{"compound": "gas-phase abstraction from B(CH3)3 by atomic bromine to form B(CH2)(CH3)2 and HBr", "method": "PW6B95-D3(BJ)//ωB97X-D3(BJ)", "remark": "the same calculation in ωB97M-V missed its lab check on activation energies; the saddle lies below the separated products", "enthalpy of activation at 298 K (doublet pathway, from separated reactants) [kJ mol⁻¹]": 24.8}
{"compound": "transition state of the gas-phase reaction Ru(cyclo[CHCHCHCHN])(EtCp) + Si(CH3)(OSiH3)3 → Ru(cyclo[CHCHCHCHN])(CH3) + Si(OSiH3)3(cyclo[C(CH2CH3)CHCHCHCH])", "system": "singlet path, step 1 of 2; second reactant: a molecular model of a methyl; surface modeled: a low-k organosilicate", "method": "ωB97X-D3(BJ)", "Ru–C distance (bond broken in the reaction) [Å]": 2.10, "ruthenium-carbon bond order from Mayer analysis for the bond that the reaction breaks": 1.79, "Si–C distance (bond broken in the reaction) [Å]": 1.98, "silicon-carbon bond order from Mayer analysis for the bond that the reaction breaks": 0.83, "Ru–C distance (bond formed in the reaction) [Å]": 2.33, "Ru–C Mayer BO (bond made in the reaction)": 0.41}
{"compound": "reactant complex of the gas-phase abstraction by OH from Zr(N(CH3)2)4, giving Zr(CH3NCH2)(N(CH3)2)3 and H2O", "system": "spin doublet", "method": "ωB97X-D3(BJ)", "ΔS(298 K, 1 bar) relative to separated reactants [J/(mol K)]": -136.2, "additional inter-reactant Zr–O bond distance [Å]": 2.01, "Zr–O Mayer BO (additional inter-reactant bond)": 0.98, "Hirshfeld charge of the first reactant fragment [e]": 0.26, "sum of atomic spin populations over the first reactant": 1.00}
{"compound": "titanium diboride (TiB2)", "space_group": "P6/mmm", "system": "Ga at the B position", "method": "r2SCAN", "remark": "not checked against measurements; may not be converged with the cell's size", "solution energy of Ga relative to bulk Ga and bulk B [eV]": 4.14}
{"compound": "Ge(001)-2×1 with all other surface sites capped by Cl", "system": "gain peak (mostly the Ge-H stretch of GeH bonded to three Ge) in the infrared difference spectrum (after less before, reacting groups only, field normal to the surface, 20 cm-1 line width) of the step SiH4(g) → SiH3* + H* (at the two atoms of one dimer (bare Ge and bare Ge)), 2.6 nm² supercell", "method": "r2SCAN+rVV10", "remark": "not checked against measurements; the product may have lower forms", "increase in infrared intensity per cell (equivalent single line of the same height) [km/mol]": 5.0}
{"compound": "hexagonal La2O3", "space_group": "P-3m1", "system": "Sr on La's site next to interstitial H, charge 0", "method": "r2SCAN", "remark": "such values missed their lab check, which had only other elements", "La 3d binding energy shift relative to defect-free bulk in the initial-state approximation (single atom 3.2 Å from the defect centre) [eV]": 0.12, "La 3d binding energy shift relative to defect-free bulk in the initial-state approximation (single atom 3.3 Å from the defect centre) [eV]": -0.09, "La 3d binding energy shift relative to defect-free bulk in the initial-state approximation (single atom 3.4 Å from the defect centre) [eV]": 0.01, "La 3d binding energy shift relative to defect-free bulk in the initial-state approximation (single atom 3.5 Å from the defect centre) [eV]": 0.07, "La 3d binding energy shift relative to defect-free bulk in the initial-state approximation (single atom 3.8 Å from the defect centre) [eV]": 0.12, "La 3d binding energy shift relative to defect-free bulk in the initial-state approximation (single atom 4.6 Å from the defect centre) [eV]": 0.08}
{"compound": "gas-phase reaction CH2CNCCH → CHCNC + CH2", "method": "optB88-vdW//PBE0-D3(BJ)", "remark": "not checked against measurements", "ΔH_298K of reaction [kJ mol⁻¹]": 414.0}
{"compound": "NO/Si(110):H, with each top-layer Si bonded to a single H", "system": "coverage 0.80 per nm², reacted: its N on 2 Si, inserted into a surface bond, and in the surface 1 Si-Si bond opened", "method": "ωB97M-V//r2SCAN+rVV10", "remark": "not checked against measurements; other products may be lower", "ΔE_ads, reactive, from the gas phase (exothermic < 0) [eV]": -0.67}